{"compound": "19H-SiC", "system": "+2.25% biaxial (11-20) strain at constant perpendicular cell length", "method": "GGA-PBEsol", "computed band gap [eV]": 1.7, "expt.": "SiC (4H, P63mc): band gap = 3.28 eV (p-type)"}
{"compound": "ordered Al0.5Ga0.5N", "space_group": "P3m1", "method": "PBE+D2", "computed band gap [eV]": 2.7}
{"compound": "Fe5MnSe6", "space_group": "P-3m1", "method": "r²SCAN", "DOS near EF (about ±0.4 eV) [states/eV per atom]": 0.683, "spin polarization near EF [%]": -10.18, "largest atomic spin magnetic moment [μB]": 3.760}
{"compound": "ordered Sc2IrIn0.5Al0.5", "space_group": "Pmmm", "method": "PW91", "E_f [eV per atom]": -0.8}
{"compound": "ordered Mg0.375Cd0.125Zn0.5S", "space_group": "Pm", "method": "MACE-MPA-0 (machine-learned potential)", "E_f [eV per atom]": -1.0}
{"compound": "wurtzite AlP", "space_group": "P63mc", "method": "GGA-PBEsol", "computed lowest direct bandgap [eV]": 2.312, "expt.": "AlP (zincblende, F-43m): smallest direct gap = 3.63 eV (4 K, optical)"}
{"compound": "ZnSn7O8", "space_group": "Pmm2", "system": "-1.5% (001) biaxial strain", "method": "LDA", "electron effective mass m* [m_0]": 0.40}
{"compound": "SnGe2Sb2Te6", "space_group": "R3m", "method": "optB88-vdW", "volume per atom [Å^3/atom]": 33}
{"compound": "TiMg4N4", "space_group": "P-43m", "method": "PET-OMAD-S (machine-learned potential)", "E_f [eV per atom]": -0.7}
{"compound": "SnTiPb2O6", "space_group": "Fm-3m", "method": "SevenNet-l3i5 (machine-learned potential)", "E_f [eV per atom]": -1.8}
{"compound": "Nb2CN", "space_group": "P-3m1", "system": "ordered P-3m1 structure with 8% unlike-atom pairs", "method": "GGA-PBEsol", "a-axis lattice constant [angstrom]": 3.019, "c lattice constant [angstrom]": 16.25, "volumetric mass density [g/cm³]": 8.224, "average distance from each atom to its closest neighbor [angstrom]": 2.184}
{"compound": "Nb4RbO5F", "space_group": "P4/mmm", "method": "SCAN", "remark": "doubtful: it includes the strain energy of another functional's geometry", "E_f [eV per atom]": -2.6}
{"compound": "Mo2SSe3", "space_group": "P-6m2", "method": "PET-OMAD-S (machine-learned potential)", "remark": "doubtful: it includes the strain energy of another functional's geometry", "E_f [eV per atom]": -0.8}
{"compound": "MoCoGe2", "space_group": "P21", "system": "-1% uniaxial deformation along [010]", "method": "PET-OMAD-S (machine-learned potential)", "strain energy [meV per atom]": 1.149, "uniaxial stress (tension positive) [GPa]": -2.587}
{"compound": "ReW3", "space_group": "Pm-3n", "method": "r²SCAN", "DOS near EF (about ±0.2 eV) [states/eV per atom]": 0.830}
{"compound": "Ge7C", "space_group": "P-43m", "method": "GFN1-xTB (tight binding)", "lowest optical-branch frequency at the BZ center (negative for an imaginary mode) [1/cm]": 69.67}
{"compound": "TiGe", "space_group": "Fm-3m", "method": "LDA", "bulk modulus B [GPa]": 130}
{"compound": "Sn2GeS6", "system": "two-dimensional structure, at the lattice parameters of Sn2GeSe6", "method": "GGA-PBEsol", "VBM depth below vacuum [eV]": 6.9}
{"compound": "β-Ge3N4", "space_group": "P63/m", "method": "HSE06@PBE", "computed band gap [eV]": 3.6}
{"compound": "ordered Ba0.5Sr0.5TiO3", "space_group": "I4mm", "method": "GGA-PBEsol", "total-energy difference E − E(ordered Pmm2) [meV per atom]": 6.891}
{"compound": "WSe2", "system": "two-dimensional structure", "method": "HSE06", "VBM depth below vacuum [eV]": 5.5}
{"compound": "MgTe", "space_group": "F-43m", "method": "HSE06@PBE", "computed lowest direct bandgap [eV]": 3.241, "expt.": "band gap = 3.4 eV (zincblende, direct, low temperature)"}
{"compound": "ordered In0.25Al0.75Sb", "space_group": "Pmm2", "system": "-1.5% (100) biaxial strain", "method": "PBE+D3(BJ)", "strain energy [meV per atom]": 4.484, "half-trace of the in-plane stress tensor (compression negative) [GPa]": -1.577}
{"compound": "AlV4C3 MAX phase", "method": "GGA-PBE", "volumetric mass density [g/cm³]": 5.232, "average distance from each atom to its closest neighbor [angstrom]": 2.127, "a-axis lattice constant [angstrom]": 2.927, "c lattice constant [angstrom]": 22.82, "⟨d⟩ from the Al site to its 12 NNs [angstrom]": 2.841, "expt.": "density = 5.16 g/cm³ (theoretical density from lattice parameters), a = 2.93, c = 22.74 Å"}
{"compound": "La2OSe2", "space_group": "P21/c", "system": "+0.8% (001) biaxial strain", "method": "GGA-PBEsol", "maximum distance from La to its first-shell neighbors [angstrom]": 2.446, "lattice strain perpendicular to the (001) planes [%]": -0.651}
{"compound": "HgGeMgO3", "space_group": "Pmm2", "system": "under 12 GPa", "method": "GGA-PBEsol", "remark": "doubtful", "DOS near EF (about ±0.4 eV) [states/eV per atom]": 0.063}
{"compound": "Ni2AgF7", "space_group": "C2/c", "method": "r²SCAN", "largest atomic spin magnetic moment [μB]": 1.620}
{"compound": "ordered Ba0.5Sr0.5Zr0.5Ti0.5O3", "space_group": "Pmm2", "method": "GGA-PBE", "remark": "doubtful", "directionally averaged hole effective mass (harmonic mean) [m_0]": 1.278}
{"compound": "Ba3SO6", "system": "two-dimensional structure", "method": "GGA-PBEsol", "electron affinity (EA) [eV]": 1.4}
{"compound": "NbTaTiC3", "space_group": "P-3m1", "system": "ordered P-3m1 structure with 33% unlike-atom pairs", "method": "GGA-PBE", "remark": "doubtful: it includes the strain energy of another functional's geometry", "E_f [eV per atom]": -0.7}
{"compound": "MoTiN2", "space_group": "P3m1", "method": "GGA-PBE", "DOS near EF (about ±0.2 eV) [states/eV per atom]": 0.519, "spin polarization near EF [%]": -9.40, "largest atomic spin magnetic moment [μB]": 0.234}
{"compound": "Sn2InCuP4", "space_group": "I-4", "system": "-1.2% uniaxial deformation along [001]", "method": "GGA-PBEsol", "volume per atom [Å^3/atom]": 23}